Calculations on the SiH4* + Cl* → SiH3* + HCl* step on Si-terminated WSi2(112) (tetragonal phase) at 8.0 nm⁻² Cl precoverage (surface cell area 1.24 nm²) with harmonic transition-state theory on RPBE//rev-vdW-DF2 (remark: the surface itself rearranges; the layer rearranges into a lower form than its reference; the layer has a lower arrangement that the search missed; the barrier may be too high, as the path starts above the reactants' lowest state; the layer rearranges into a higher form than its reference, and a lower one may exist; may include a further rebuilding of the surface) yield a common logarithm of the rate constant of the forward reaction in s⁻¹ per site, at 200 °C and unit coverages of -17.3, a common logarithm of the rate constant of the forward reaction in s⁻¹ per site, at 300 °C and unit coverages of -12.3 and a common logarithm of the rate constant of the forward reaction in s⁻¹ per site, at 400 °C and unit coverages of -8.8.

Calculations on the reaction cyclo[CH(SiI3)CHCHCHCH]* → (Cp)* + SiI3* on Si-terminated Mo5Si3(110) with harmonic transition-state theory on r2SCAN+rVV10//rev-vdW-DF2 (remark: the same calculation in rev-vdW-DF2 missed its lab check on barriers; the barrier may be far too high, as the path may not begin at the reactant's lowest pose; DFT didn't follow the whole path) yield a log₁₀ of the forward rate constant kf (s⁻¹) at 200 °C of 3.2, a log₁₀ of the forward rate constant kf (s⁻¹) at 300 °C of 5.2, a log₁₀ of the forward rate constant kf (s⁻¹) at 400 °C of 6.6, a log10(k_rev/s⁻¹) at 300 °C, per site at unit coverages of 0.5 and a reactive sticking coefficient at 300 °C (log10) of 0.0.